{"formula": "S diffusion along the coincidence interface of Cu(111) with β-Si3N4(0001)", "case": "matched at 9:1 surface cells, rotated by 0°, Si3N4 strained by -0.3% and -0.3%", "xc": "DFT (PBEsol)", "remark": "the same calculation in r2SCAN missed its lab check; an idealized interface; may depend on the cell's width", "activation enthalpy of diffusion in the [-101] direction, including any defect formation enthalpy [eV]": 1.51, "activation enthalpy of diffusion in the [1-21] direction, including any defect formation enthalpy [eV]": 1.51, "activation energy in the easiest direction minus the bulk value [eV]": -0.10}
{"formula": "tin diffusion in the Cu lattice", "xc": "DFT (r2SCAN)", "remark": "this method missed its lab check", "diffusion activation energy Q, including any defect formation [eV]": 1.68}
{"formula": "O diffusion in bulk Ir", "xc": "r2SCAN+rVV10", "remark": "the same calculation in r2SCAN missed its lab check", "diffusion activation energy Q, including any defect formation [eV]": 2.83}
{"formula": "In diffusion along the coincidence interface of Ru(0001) with Ti-terminated TiN(111)", "case": "matched at 16:13 surface cells, rotated by 13.9°, TiN strained by 0.3% and 0.3%", "xc": "RPBE", "remark": "the same calculation in r2SCAN missed its lab check; an idealized interface", "activation enthalpy of diffusion in the [2-1-10] direction, including any defect formation enthalpy [eV]": 3.54, "activation enthalpy of diffusion in the [01-10] direction, including any defect formation enthalpy [eV]": 3.54, "activation energy in the easiest direction minus the bulk value [eV]": -0.89, "effective boundary activation energy with segregation, Qgb + E_seg, minus the bulk activation energy (lowest-Q direction) [eV]": -1.61}
{"formula": "diffusion of Mo along the (10-13)[1-210] symmetric tilt GB in hcp Ru", "xc": "DFT (PBEsol)", "remark": "the same calculation in r2SCAN missed its lab check", "activation enthalpy of diffusion in the [1-210] direction, including any defect formation enthalpy [eV]": 3.49, "activation enthalpy of diffusion in the [30-3-2] direction, including any defect formation enthalpy [eV]": 5.11, "activation energy in the easiest direction minus the bulk value [eV]": -2.07, "effective boundary activation energy with segregation, Qgb + E_seg, minus the bulk activation energy (lowest-Q direction) [eV]": -2.34}
{"formula": "Bi diffusion along the Σ11 [1-10] symmetric tilt boundary with a (113) boundary plane in fcc Rh", "xc": "DFT (PBEsol)", "remark": "the same calculation in r2SCAN missed its lab check", "activation enthalpy of diffusion in the [1-10] direction, including any defect formation enthalpy [eV]": 2.53, "activation enthalpy of diffusion in the [33-2] direction, including any defect formation enthalpy [eV]": 3.30, "activation energy in the easiest direction minus the bulk value [eV]": -0.98, "effective boundary activation energy with segregation, Qgb + E_seg, minus the bulk activation energy (lowest-Q direction) [eV]": -1.52}
{"formula": "W diffusion along the coincidence interface of Ru(0001) with Al-terminated α-Al2O3(0001)", "case": "3:1 coincidence cell, rotation angle 30°, Al2O3 strained by -1.6% and -1.6%", "xc": "DFT (r2SCAN)", "remark": "this method missed its lab check; an idealized interface; not relaxed in its magnetic state; the cell's two interfaces act on each other across the thin layer", "activation enthalpy of diffusion in the [2-1-10] direction, including any defect formation enthalpy [eV]": 3.30, "activation enthalpy of diffusion in the [01-10] direction, including any defect formation enthalpy [eV]": 3.30}
{"formula": "lead interfacial diffusion at the coincidence-lattice interface of Rh(111) against Al-terminated Al2O3(0001) in its α phase", "case": "3:1 coincidence cell, rotation angle 30°, Al2O3 strained by -2.2% and -2.2%", "xc": "DFT (r2SCAN)", "remark": "this method missed its lab check; an idealized interface; the cell's two interfaces act on each other across the thin layer", "activation enthalpy of diffusion in the [-101] direction, including any defect formation enthalpy [eV]": 2.32, "activation enthalpy of diffusion in the [1-21] direction, including any defect formation enthalpy [eV]": 2.32, "activation energy in the easiest direction minus the bulk value [eV]": -0.92, "effective boundary activation energy with segregation, Qgb + E_seg, minus the bulk activation energy (lowest-Q direction) [eV]": -2.15}